Formula  Symmetry  Case  Functional  Remark  E<sub>form</sub> [eV]
Mg5P8  C2/m  neutral Mg-on-P antisite (site 1 of 3), 26-atom cell, P-rich  DFT (LDA)  doubtful: it includes the strain energy of another functional's geometry  3.5
tetragonal NbRu<sub>3</sub>Ge<sub>2</sub>  P4/mmm, #123  neutral missing Ru atom (13-fold site), 24-atom supercell, elemental reference states  DFT-HSE06  doubtful: it includes the strain energy of another functional's geometry  2.2